{"formula": "Pd8ON15", "sg": "R-3", "case": "close pair", "xc": "PBEsol", "remark": "doubtful", "pair interaction energy (negative = attractive) [eV]": 0.137}
{"formula": "monoclinic PbIn₂ThTe₄", "sg": "P2/m, No. 10", "case": "substitutional I impurity at the Te site (next to 3 In, 2 Pb and 1 Th), 1 out of 16", "xc": "HSE06", "remark": "doubtful: a hybrid seldom loses a moment, so this one has probably kept a false state from its start", "calculated maximum bandgap in the neighbourhood of the Fermi energy [eV]": 0.817, "calculated energy separation between the highest filled and lowest empty states [eV]": 0.000, "total spin moment m_s of the cell [μ_B]": 0.000, "maximum local spin moment [μ_B]": 0.000}
{"formula": "tetragonal GaRuZrSc", "sg": "P4mm, No. 99", "case": "(110) face, 4.6 Å thick", "xc": "rev-vdW-DF2", "remark": "doubtful", "DOS near E_F (about ±0.2 eV) [states/eV per atom]": 0.970}
{"formula": "monoclinic HfSeTe", "sg": "Cm, No. 8", "case": "2D form, 2-layer stack", "xc": "LDA", "WF [eV]": 5.09}
{"formula": "tetragonal Ag₂AuSiSe₄", "sg": "I4̄2m, No. 121", "case": "(100) face, 8.7 Å thick", "xc": "HSE06", "DOS near E_F (about ±0.2 eV) [states/eV per atom]": 0.255}
{"formula": "CdClI", "sg": "P21/m", "case": "sheet, 2 layers", "xc": "MVS", "IP [eV]": 7.05}
{"formula": "monoclinic Cr₂Ti₂C₃", "sg": "C2/m, No. 12", "case": "(001) face, 9.6 Å thick", "xc": "r²SCAN", "remark": "doubtful", "WF [eV]": 3.93}
{"formula": "LiBeAs", "sg": "P63mc", "case": "(11-20) surface, 7.7 Å film", "xc": "HSE06", "E_vac − E_CBM [eV]": 2.82}
{"formula": "cubic BaSi₂", "case": "substitutional Ca impurity at the Ba site, 1 out of 16", "xc": "HSE06", "remark": "doubtful: it includes the strain energy of another functional's geometry", "substitutional energy [eV]": 0.29}
{"formula": "hexagonal Sn₂Zn₄Sc₃", "sg": "P6̄2m, No. 189", "xc": "PBEsol", "average volume per atom [Å³ per atom]": 18.5}
{"formula": "CrAs2", "sg": "Cmc21", "case": "(100) surface, 9.1 Å film", "xc": "HSE06", "remark": "doubtful", "WF [eV]": 4.43}
{"formula": "Sc8C2O", "sg": "C2/m", "case": "(110) surface, 16.8 Å film", "xc": "r²SCAN", "DOS near E_F (about ±0.2 eV) [states/eV per atom]": 1.117}